First-principles data

crystal & symmetry & case & measured & functional & remark & result \\
\hline
Al$_{3}$As$_{2}$In$_{2}$P$_{3}$ & R3m, no. 160 & +1.6% biaxial strain in the (0001) plane & - & SCAN & doubtful & electron effective mass m* 0.36 m0 \\
tolbachite (Cl$_{2}$Cu) & C2/m, no. 12 & +3% shear strain between [100] and [010] & - & rev-vdW-DF2 & - & total magnetic moment per atom 0.00 μB per atom \\
Cu$_{3}$Sb$_{4}$V$_{2}$ & P6$_{3}$/mmc, no. 194 & -2.25% uniaxial strain along [1-100] & - & GGA-PBE & - & DOS within ~0.4 eV of E$_{F}$ 0.463 states/eV per atom \\
FeLaO$_{3}$ & Pnma, no. 62 & +0.75% biaxial strain in the (010) plane & - & PET-OMat-S (machine-learned potential) & - & strain energy 1.110 meV per atom; average in-plane stress (σ$_{xx}$ + σ$_{yy}$)/2 (tensile > 0) 1.906 GPa \\
6H-SZn & P6$_{3}$mc, no. 186 & started as P63mc (form 2) & band gap = 3.84 eV (6H) & DFT-LDA & - & theoretical smallest direct gap 2.401 eV \\
antiperovskite Ca$_{3}$OSn & - & -0.75% biaxial strain in the (001) plane & - & MACE-MPA-0+D3(BJ) (machine-learned potential) & - & strain energy 0.925 meV per atom; average in-plane stress (σ$_{xx}$ + σ$_{yy}$)/2 (tensile > 0) -0.893 GPa \\
Cu3Au-type Ir$_{3}$Ta & - & +2.25% biaxial strain in the (001) plane, other dimensions held & - & r²SCAN & - & average nearest-neighbor distance 2.792 Å; shortest center-to-vertex distance in the Ir coordination polyhedron 2.792 Å; maximum distance from Ir to its first-shell neighbors 2.823 Å \\
KLiO$_{6}$Ta$_{2}$ & R3, no. 146 & - & - & GGA-PBEsol & doubtful & hole effective mass (harmonic mean over directions) 1.941 m0 \\